Computed values

CuCd2AlSe4 (space group Cm) by HSE06 => computed band gap 1.19 eV
LaLi3As2 (space group P-3m1) by HSE06 => computed band gap 0.85 eV